crystal & space group & method & computed lowest direct bandgap [eV] \\
\hline
ZrSn$_{2}$Se$_{6}$ & C2/m & r2SCAN+rVV10+SOC & 0.510 \\